First-principles data

According to DFT (r2SCAN), NaTi9Ta4NS25 in P3, No. 143 has a volume of 22.2 Å³/atom.
According to LAK, Ba2V2O7 in C2/c has a volume of 16.5 Å³/atom.